Simulation summary

Compound	System	Method	Remark	Zn(attacked)–O(leaving) distance [angstrom]	Distance of the molecule's oxygen atom from the attacked zinc atom [angstrom]	Interatomic distance between the reacting molecule's O and the migrating H [angstrom]	O(leaving)–H(transferred) distance [angstrom]
vitreous ZnSnO₃	reaction Zn-O + H2O → Zn-OH + H-O of one molecule with one Zn-O bond, one representative 2.06 Å Zn–O bond, attacked Zn bonded to 5 O, leaving O bonded to 2 Sn and 2 Zn at 104°, 109° and 110° to the bond, product state	r2SCAN+rVV10	a learned potential made the glass; other bonds change too	2.61	2.00	3.69	0.98